Computed values

Cu$_3$Ga$_6$La$_2$ (#189) by PBEsol => E$_{form}$ -0.4 eV/atom
BaBi$_3$ (#221) by r²SCAN => E$_{form}$ -0.5 eV/atom
C$_4$MoTi$_4$ (#87) by SG4 (remark: doubtful: it includes the strain energy of another functional's geometry) => E$_{form}$ -0.8 eV/atom
Cs$_2$Se$_3$TeTi$_2$ (#1) by PBEsol => E$_{form}$ -1.1 eV/atom